an additional He atom in a-Ti35Si22N43 (in one cell, at the most stable site, with nearby atoms N 2.62, N 2.73, Si 2.91, Ti 3.01, Ti 3.07, Ti 3.52, Ti 3.65 Å away, without zero-point energy) was studied in PBEsol on rescaled r2SCAN geometries (remark: not checked against measurements; a lowest site has an imaginary mode, so a lower one may exist; a learned potential made the glass), where its solution energy at the most stable site per atom, from He gas equals 0.16 eV.

a near-interface H_i at the GaAs(110)/HfO2 interface (5.4 Å into the amorphous HfO2 from interface 1, the upper (110) face of GaAs against HfO2, bonded to 1 O at charge +1, bonded to 2 Hf at charge -1) was studied in HSE06 (remark: one site in one model; the H stays a proton, with its electrons on the stack's own atoms; this method missed its lab check), where its A_iso(177Hf) of the atom with the highest spin population, q = 0 equals 237.9 MHz.

The point defect Pt_{Ge} in ordered GeSe0.25S0.75 in P-1 (ordered alloy phase, 2i site with 2 S and 1 Se in the first coordination shell, ⟨d⟩ = 2.48 Å, atoms exchanged with pure-element reservoirs) was studied in rev-vdW-DF2 with HSE06 band edges (remark: not checked against measurements), where its E_form (E_F at midgap) equals 0.90 eV and its lowest-formation-energy charge state at midgap equals -2 e.

Within r2SCAN, amorphous BN (sp²-bonded) containing one interstitial Y atom (charge state +1, averaged over cells) (remark: the glass is a bond-switching model) is found to have a Bader charge on the yttrium (Y) atom at the migration transition state of 2.11 e, a net spin moment at the migration saddle point of 0.0 μ_B, a shortest interatomic distance to Y at the migration transition state of 2.19 angstrom and a distortion energy of the amorphous matrix at the saddle point for migration of 4.05 eV.

Within r2SCAN on HSE06 geometries, the Si_{Al}-v_{N} complex in AlN (charge +1, spin 1/2, about Cs symmetry, nucleus: Si with 3 N at 1.79 to 1.80 Å, part of the defect and with the most spin) (remark: the isotropic part lacks core polarization) is found to have an isotropic ²⁹Si hyperfine parameter A_iso of -712 MHz and a ²⁹Si dipolar hyperfine coupling T (A∥ = a_iso + 2T) of -40.0 MHz.

Within r2SCAN, an O atom (bonded to 1 In, 1 Ga and 1 Zn; 3.07 Å from the defect) at an O vacancy (charge 0; the missing O was bonded to 2 In and 1 Ga; nearest metals In at 1.6 Å, Ga at 1.7 Å, In at 2.2 Å, In at 3.1 Å and Zn at 3.5 Å) in amorphous indium gallium zinc oxide with an atomic ratio of In:Ga:Zn = 3:1:1 (remark: such values missed their lab check; a learned potential made the glass; the sign means little, as η is near 1) is found to have an electric quadrupole coupling constant C_Q of the O-17 nucleus of 4.15 MHz and a quadrupolar asymmetry parameter η_Q of 0.95.

Within r2SCAN, vacancy-mediated Fe diffusion in WC in P-6m2 (replacing carbon, with a carbon-site vacancy as its partner) is found to have a Bader atomic charge of iron in the transition-state configuration of -0.63 e, a m_Fe at the TS of 0.78 μ_B, a V_rel (saddle point) of 9.8 Å³, a closest Fe-C contact in the saddle-point configuration of 2.07 angstrom and a closest Fe-W contact in the saddle-point configuration of 2.23 angstrom.

Within r2SCAN, an ordered alloy with gallium at a site fraction x = 1/4 on the indium sublattice of InP in F-43m (charge-neutral In3GaP4 cell with P-43m symmetry) (remark: good to about 1 Å³) is found to have a ΔV per Ga atom vs. the undoped host of -11.7 Å³.